Task: estimate the v2-sregTM result for hexagonal ZrO (P-62m).
Answer: D(E) averaged from about 0.2 eV below to about 0.2 eV above EF 0.035 states/eV per atom

Task: estimate the DFT (PBEsol) result for Hf3AuCu2Zn3 (P-62m).
Answer: D(E) averaged from about 0.2 eV below to about 0.2 eV above EF 0.646 states/eV per atom, isotropic shear modulus μ (Hill approximation) 46.77 GPa, modulus of elasticity (Hill average) 126.5 GPa, elastic stiffness c11 222.4 GPa, elastic stiffness c12 86.55 GPa and elastic stiffness c13 135.9 GPa

Task: estimate the DFT (r2SCAN) result for the (100) TaW5Mo surface (Fmm2) (7.9 Å thick film).
Answer: D(E) averaged from about 0.2 eV below to about 0.2 eV above EF 0.805 states/eV per atom

Q: What does HSE12s give for the (10-10) La3CoAl3Sn2 surface (P-62m) (6.4 Å thick film) (remark: doubtful)?
A: The D(E) averaged from about 0.2 eV below to about 0.2 eV above EF is 0.654 states/eV per atom.

Task: estimate the hybrid DFT (HSE06) result for a (110) film of Ta2NbRu2Cu (about 8 Å thick, with Co for the outermost Ru).
Answer: D(E) averaged from about 0.2 eV below to about 0.2 eV above EF 0.454 states/eV per atom

Q: What does WC give for the (110) surface of SrCaAuAg (F-43m) (5.2 Å film) (remark: doubtful)?
A: The D(E) averaged from about 0.2 eV below to about 0.2 eV above EF is 0.704 states/eV per atom.

Q: What does DFT (r2SCAN) give for the (111) cubic TiAl3 surface (9.1 Å thick film)?
A: The D(E) averaged from about 0.2 eV below to about 0.2 eV above EF is 0.368 states/eV per atom.

Q: What does GAM give for the (100) AuAl8 surface (I4/mmm) (8.5 Å thick film) (remark: doubtful)?
A: The D(E) averaged from about 0.2 eV below to about 0.2 eV above EF is 0.345 states/eV per atom.

Q: What does r²SCAN+D3(BJ) give for a two-dimensional (2D) nanosheet of NbTe2 (P-6m2) (layer count 3)?
A: The D(E) averaged from about 0.2 eV below to about 0.2 eV above EF is 0.940 states/eV per atom.

Task: estimate the HSE03 result for the (100) Au6Ag2Zn3 surface (C2/m) (9.2 Å thick film) (remark: doubtful).
Answer: D(E) averaged from about 0.2 eV below to about 0.2 eV above EF 0.314 states/eV per atom

Task: estimate the DFT (r2SCAN) result for the (0001) Pd3Ag surface (P63/mmc) (6.9 Å thick film).
Answer: D(E) averaged from about 0.2 eV below to about 0.2 eV above EF 1.380 states/eV per atom

Task: estimate the DFT (PBEsol) result for the (101) BaScSi surface (P4/nmm) (8.0 Å thick film).
Answer: D(E) averaged from about 0.2 eV below to about 0.2 eV above EF 1.004 states/eV per atom

Q: What does BEEF-vdW give for the (001) surface of PdAg2 (Pnma) (9.1 Å film)?
A: The D(E) averaged from about 0.2 eV below to about 0.2 eV above EF is 0.330 states/eV per atom.

Q: What does DFT (r2SCAN) give for the (101) HfTa4Nb5 surface (P4/mmm) (9.7 Å thick film)?
A: The D(E) averaged from about 0.2 eV below to about 0.2 eV above EF is 1.105 states/eV per atom.

Task: estimate the HISS result for a slab model of the (11-20) surface of Ru2Co2NiAl5 (film thickness ~8 Å, plane indexed on the ordered lattice, Ga replacing the outermost Al atoms).
Answer: D(E) averaged from about 0.2 eV below to about 0.2 eV above EF 0.315 states/eV per atom

Task: estimate the WC result for the (10-10) Ba2Sr7 surface (P-3m1) (11.6 Å thick film).
Answer: D(E) averaged from about 0.2 eV below to about 0.2 eV above EF 0.956 states/eV per atom